DFT results

HF-promoted aqueous-phase hydrolysis of the Si-O linkage in the Si(OSiH3)F2-OSiH3 cluster representing SiO2, 1 M etchant, 3 more waters treated explicitly, associative channel; ωB97M-V/C-PCM//B3LYP-D4 (remark: this method missed its lab check); Gibbs energy of the reactant complex relative to the separated reactants (25 °C) 38.4 kJ/mol; Gibbs energy of the first transition state relative to the separated reactants (Si-O forms, 25 °C) 50.7 kJ/mol; Gibbs energy of the first intermediate relative to the separated reactants (adduct, 25 °C) 47.7 kJ/mol; Gibbs energy of the second transition state relative to the separated reactants (2 H transfers, 25 °C) 76.3 kJ/mol; Gibbs energy of the second intermediate relative to the separated reactants (adduct, 25 °C) 54.0 kJ/mol; Gibbs energy of the third intermediate relative to the separated reactants (adduct, 25 °C) 63.5 kJ/mol
h-BN-like bulk AlN (layers kept flat) with 8.33% cation-site Hf and 8.33% anion-site C substitution, zero stress, one Al44Hf4C4N44 special quasirandom structure (SQS); HSE06 on r2SCAN+rVV10 geometries (remark: not checked against measurements); energy relative to the wurtzite phase 187.5 meV per formula unit
unsupported (111) nanosheet of 5 cation layers taken from the cubic P-43m polymorph of HfO2, O → NH substitution, 2 per 44 Å² on each side; r2SCAN+rVV10 (remark: not checked against measurements; the film left that phase as it relaxed, and what it became depends on the search); excess stress per face along the cell's 7.16 Å edge (positive if tensile) 1.17 N/m; excess stress per face perpendicular to the cell's 7.16 Å edge (positive if tensile) 1.86 N/m; magnitude of the shear excess stress per face along the cell's 7.16 Å edge 1.49 N/m
CO* dissociation to C* and O* on the Al/Co termination of CoAl(110); harmonic transition-state theory on rev-vdW-DF2 (remark: this method missed its lab check on barriers); log10 of the forward rate constant in s⁻¹ (200 °C) -8.1; log10 of the forward rate constant in s⁻¹ (300 °C) -4.6; log10 of the forward rate constant in s⁻¹ (400 °C) -2.2; log10 of the backward rate constant in s⁻¹ (300 °C, per site at unit coverages) -0.1; log10 of the reaction probability per collision from the gas (300 °C) -0.9
bare tetragonal W2N(001), of the β-Mo2N type, reaction RuO4 → RuO3* + O*, lateral cell area 1.46 nm², under 10 Pa of gas; transition-state theory on optB88-vdW//r2SCAN+rVV10 (remark: r2SCAN+rVV10 missed its lab check on sticking probabilities; a higher saddle may lie on the way; a structure isn't fully relaxed; its electronic state is in doubt; other bonds change too; the product can fall back, so it assumes a further step that takes 1 s; the product is barely a minimum; the saddle may be that of another motion; the slab has a lower form); log10 of the net rate per site in s⁻¹, ignoring competing reactions (150 °C) -9.0; log10 of the net rate per site in s⁻¹, ignoring competing reactions (250 °C) -7.1; log10 of the net rate per site in s⁻¹, ignoring competing reactions (350 °C) -5.8; log10 of the net rate per site in s⁻¹, ignoring competing reactions (450 °C) -4.8
a-Ga2O3, O atom (bonded to 3 Ga at 1.88 to 2.02 Å), undefected host, quenched structure no. 1; r2SCAN (remark: such values missed their lab check; a learned potential made the glass); quadrupole coupling C_Q of ¹⁷O 4.54 MHz; field-gradient asymmetry η 0.63
third transition state in the aqueous cleavage of the Si-N bond of Si(NH2)2F-NHSiH3 (a cluster model of silicon nitride) by F⁻, 4 further explicit waters, etchant at 1 mol/L, associative path; at this point: Si-F forms; ωB97M-V/SMD//B3LYP-D4; Si-N Wiberg bond order (bond to the leaving group) 0.67; intrinsic atomic orbital charge on the central Si 1.80 e; intrinsic atomic orbital charge on the leaving N -1.20 e; Si-F Wiberg bond order (forming bond) 0.19
HfZrO4 in Pc, Ta on Hf's site next to interstitial H, polar orthorhombic phase, Hf and Zr in alternate (001) planes, charge 0, C1 symmetry, local vibrational mode: the highest of 3, mainly a stretch of Ta-H; HSE06 at r2SCAN's lattice; harmonic wavenumber 1776 cm-1